Calculated properties

[r2SCAN+rVV10] Si4O5N2 in the amorphous state, reaction Si-N + HCl → Si-Cl + H-N of one molecule with one Si-N bond, pre-reaction complex at one 1.62 Å bond chosen for a low-energy transition state, attacked Si bonded to 4 N, leaving N bonded to 2 Si, Si–N–Si angle 142° (remark: a learned potential made the glass): Bader charge on the attacked Si atom = 3.09 e, Bader charge on the leaving N atom = -2.23 e, Bader effective charge of the Cl atom originating from the molecule = -0.38 e, Bader charge on the transferred H atom = 0.37 e